Simulation summary

Calculations on a vacancy of Ge next to a vacancy of Si in zinc-blende SiGe [F-43m] (an ordered alloy, in its lowest form at each charge) with hybrid DFT (HSE06) (remark: the spin is unsure; it may have changed its form; not checked against measurements) yield a transition level above the valence band top at -1% strain under uniaxial stress along [110] in the most favourable orientation (-1/-2) of 0.809 eV.